Calculated properties

PdKH (space group Cmcm, no. 63) by HSE06 => unit cell dimension a 5.458 angstrom, b 9.027 angstrom, c 5.594 angstrom, mass per unit volume 3.531 g/cm^3, average nearest-neighbor distance ⟨dNN⟩ 2.078 angstrom, minimum distance between any two atoms 1.725 angstrom
W3O8 (space group P2/c, no. 13) by r2SCAN => unit cell dimension a 5.049 angstrom, b 5.744 angstrom, c 10.47 angstrom
In5PdCa (space group P4/mmm, no. 123) by r2SCAN => unit cell dimension a 4.704 angstrom, c 7.527 angstrom
TaPd2 (space group Immm), Ti substituting for Pd, 1 in 18 by r2SCAN => unit cell dimension a 2.831 angstrom, b 3.897 angstrom, c 8.496 angstrom, average bond length at the dopant site (12 nearest neighbors) 2.806 angstrom, atomic volume change ΔΩ/Ω0 0.588 %
Ag2RhMg6 (space group P-3m1, no. 164) by r2SCAN => unit cell dimension a 4.667 angstrom, c 8.748 angstrom, mass per unit volume 4.673 g/cm^3, average nearest-neighbor distance ⟨dNN⟩ 2.740 angstrom, minimum distance between any two atoms 2.619 angstrom
CsC2N5 (space group C2/c, no. 15), Ge_{C} center (3-fold site), 25% Ge-doped by r2SCAN => unit cell dimension a 8.468 angstrom, b 11.68 angstrom, c 7.016 angstrom, average bond length at the dopant site (3 nearest neighbors) 1.825 angstrom, atomic volume change ΔΩ/Ω0 6.851 %
Au2Mg3Ge4 (space group C2/m, no. 12) by PBEsol => unit cell dimension a 10.91 angstrom, b 4.188 angstrom, c 8.504 angstrom, mass per unit volume 7.383 g/cm^3, average nearest-neighbor distance ⟨dNN⟩ 2.646 angstrom, lattice angle β of the conventional cell 118.8 degrees
Ti3TaSi2Ge2 (space group Pmm2, no. 25) by r2SCAN => unit cell dimension a 3.633 angstrom, b 4.551 angstrom, c 7.493 angstrom
AcFBrI, two-dimensional crystal by r2SCAN => unit cell dimension a 4.416 angstrom, distance between the outermost atomic planes 4.258 angstrom
Bi2Pt3Se2 (space group I213, no. 199), Pd_{Pt} center, sublattice concentration 1/12 by r2SCAN => unit cell dimension a 8.598 angstrom, average bond length at the dopant site (2 nearest neighbors) 2.450 angstrom, atomic volume change ΔΩ/Ω0 -0.324 %
ordered CsLi2As0.5Sb0.5 (space group Pmm2, no. 25), Pb_{Li} center (next to 1 As, 3 Li and 2 Sb), sublattice concentration 1/16 by r2SCAN => unit cell dimension a 4.667 angstrom, b 7.348 angstrom, c 7.085 angstrom, average bond length at the dopant site (6 nearest neighbors) 3.062 angstrom, atomic volume change ΔΩ/Ω0 2.909 %
CsGdTe4 (space group P4/nbm) by PBEsol => unit cell dimension a 6.770 angstrom, c 9.444 angstrom, mass per unit volume 6.143 g/cm^3, average nearest-neighbor distance ⟨dNN⟩ 3.050 angstrom, minimum distance between any two atoms 2.812 angstrom
ordered PbS0.25Se0.75 (space group P-1, no. 2), Te_{S} center, sublattice concentration 1/4 by r2SCAN => unit cell dimension a 4.357 angstrom, b 7.549 angstrom, c 7.548 angstrom, average bond length at the dopant site (6 nearest neighbors) 3.183 angstrom, atomic volume change ΔΩ/Ω0 1.784 %
Ag2Y3Si4 (space group C2/m, no. 12) by r2SCAN => unit cell dimension a 10.73 angstrom, b 4.240 angstrom, c 8.211 angstrom
Ir5TiMg2B2 (space group P4/mbm, no. 127), Cu_{Ir} center (4-fold site), sublattice concentration 1/20 by r2SCAN => unit cell dimension a 9.428 angstrom, c 2.956 angstrom, average bond length at the dopant site (4 nearest neighbors) 2.219 angstrom, atomic volume change ΔΩ/Ω0 -0.323 %
AuMnLa2N (space group P4/mmm, no. 123), Co_{Mn} center, 25% Co-doped by r2SCAN (remark: doubtful) => unit cell dimension a 5.303 angstrom, c 3.791 angstrom, average bond length at the dopant site (2 nearest neighbors) 1.810 angstrom, atomic volume change ΔΩ/Ω0 -1.619 %
TiRh3In2 (space group Cmmm) by r2SCAN => unit cell dimension a 4.323 angstrom, b 12.98 angstrom, c 6.830 angstrom, mass per unit volume 10.16 g/cm^3, average nearest-neighbor distance ⟨dNN⟩ 2.690 angstrom, mean bond length at the Ti site for 8-fold coordination 2.662 angstrom
HgPH3 (space group P21/m) by r²SCAN+rVV10 => unit cell dimension a 5.212 angstrom, b 5.141 angstrom, c 6.676 angstrom, mass per unit volume 4.491 g/cm^3, average nearest-neighbor distance ⟨dNN⟩ 1.713 angstrom, lattice angle β of the conventional cell 104.1 degrees
AuYSrSe3 (space group Cmcm, no. 63), Lu_{Y} center, 25% Lu-doped by HSE06 => unit cell dimension a 4.134 angstrom, b 13.79 angstrom, c 10.69 angstrom, average bond length at the dopant site (6 nearest neighbors) 2.873 angstrom, atomic volume change ΔΩ/Ω0 -0.325 %
Co4B6O13 (space group I-43m), Fe substituting for Co, 1 in 8 by r2SCAN (remark: not the ground state) => unit cell dimension a 7.472 angstrom, average bond length at the dopant site (4 nearest neighbors) 1.992 angstrom, atomic volume change ΔΩ/Ω0 0.236 %
InPd2Sr5 (space group Fmmm, no. 69), Ca_{Sr} center (3-fold site), sublattice concentration 1/20 by r2SCAN => unit cell dimension a 11.81 angstrom, b 11.80 angstrom, c 15.38 angstrom, average bond length at the dopant site (3 nearest neighbors) 3.154 angstrom, atomic volume change ΔΩ/Ω0 -0.881 %
BaInBi4 (space group F-43m) by r2SCAN => unit cell dimension a 9.454 angstrom
B4PAsSb2 (space group R3m, no. 160), Si_{As} center, sublattice concentration 1/4 by r2SCAN => unit cell dimension a 3.499 angstrom, c 34.57 angstrom, average bond length at the dopant site (4 nearest neighbors) 2.066 angstrom, atomic volume change ΔΩ/Ω0 -0.566 %
W4TiSi10 (space group I4/mmm, no. 139), Al_{Si} center (site 5 of 5), 5% Al-doped by r2SCAN => unit cell dimension a 3.203 angstrom, c 39.79 angstrom, average bond length at the dopant site (10 nearest neighbors) 2.686 angstrom, atomic volume change ΔΩ/Ω0 0.751 %